{"formula": "Ti2Pd9Ag", "sg": "No. 123", "xc": "DFT-r2SCAN", "permittivity at 633 nm (ε1)": -7.1, "permittivity at 633 nm (ε2)": 37}